Computed values

Q: What does r2SCAN+rVV10 give for a B27-TiB (001)/orthorhombic PbBr2 (101) stack?
A: The shortest distance across is 2.45 Å and the interface dipole is -0.44 eV.

Task: estimate the r2SCAN+rVV10 result for an orthorhombic W2C (101)/scheelite-type ZrGeO4 (112) stack.
Answer: shortest distance across 2.11 Å and interface dipole 0.14 eV